crystal & symmetry & case & functional & computed smallest direct gap [eV] \\
\hline
ordered Ge₂.₅Si₀.₅N₄ & F-43m & biaxially strained by -1% in the (001) plane & DFT-PBEsol & 1.718 \\
AgScF₄ & P4/mmm & at 16 GPa & r²SCANh & 3.697 \\
ordered Zr₀.₂₅Ti₀.₇₅O₂ & C222 & +1% uniaxial strain parallel to [010] & r²SCAN+rVV10 & 2.693 \\
ordered Ge₀.₂Si₀.₈ & R3m & biaxially strained by +1.5% in the (0001) plane & GFN1-xTB (tight binding) & 0.933 \\
SnSi5 & Imm2 & - & GW (G₀W₀@PBE) & 1.075 \\
ordered AlP₀.₅As₀.₅ & R3m & at 2 GPa & GW (G₀W₀@PBE) & 2.968 \\
ordered Ga₀.₅Sc₀.₅N & P-6m2 & - & DFT-PBE & 0.145 \\
ZrGeSiO6 & P2 & at 5 GPa & HSE06@PBE & 6.519 \\